{"compound": "O_i defect in amorphous In-Ga-Zn oxide, cation ratio In:Ga:Zn = 3:2:1", "system": "at a site where it rests at charge 0 as a peroxide ion, with O bonded to In at 2.14 Å, In at 2.14 Å, and O bonded to Zn at 1.96 Å, In at 2.24 Å, Zn at 2.30 Å", "method": "HSE", "remark": "a learned potential made the glass; not checked against measurements, and a related check on crystals missed; the RPA puts such levels lower in energy; one site in one model", "(0/2-) charge transition level below the CBM [eV]": 1.06}
{"compound": "gas-phase dissociative electron attachment e⁻ + nBuNH2 → CH3CH2CH2CHNH2 + H⁻", "system": "parent molecule: butylamine", "method": "CCSD(T)//ωB97X-D3(BJ)", "remark": "not checked against measurements", "minimum energy thermochemically required for the reaction at 0 K [eV]": 3.19}
{"compound": "OH-terminated amorphous InGaZnO4 (6.9 OH/nm²)", "system": "reaction O-H* + O-SiH3* → (O)2SiH2* + H2 (later ligand exchange; following O-H* + SiH3(NiPr2) → O-SiH3* + HNiPr2; the grafted Si is bonded to one O of the surface), 1.16 nm² supercell", "method": "transition-state theory on r2SCAN+rVV10", "remark": "this method missed its lab check on barriers; a higher saddle may lie on the way; may be largely strain; one patch of a glass that a learned potential made", "decadic logarithm of the kinetic constant for passing over the barrier, k in s⁻¹, at 100 °C": -2.8, "decadic logarithm of the kinetic constant for passing over the barrier, k in s⁻¹, at 200 °C": 0.2, "decadic logarithm of the kinetic constant for passing over the barrier, k in s⁻¹, at 300 °C": 2.1, "decadic logarithm of the kinetic constant for passing over the barrier, k in s⁻¹, at 400 °C": 3.4}
{"compound": "thermal ALD of IrAl on Al/Ir-terminated IrAl(110) from Ir(EtCp)(cod), then AlCl3, then H2", "system": "doses: 10 Pa for 2 s then 100 Pa for 10 s then 100 Pa for 10 s, with 5 s purges, cod: 1,5-cyclooctadiene", "method": "a mean-field microkinetic model on rev-vdW-DF2 (worse than guessing on published processes)", "remark": "this model missed its lab check; the model has no sink for the precursor's carbon, so any that stays limits growth; no growth of IrAl; that may be false, as this functional puts deposition too far uphill", "net number of Al atoms deposited per unit area per cycle at 400 °C [atoms/nm²]": 0.13, "net number of Ir atoms deposited per unit area per cycle at 400 °C [atoms/nm²]": 0.13}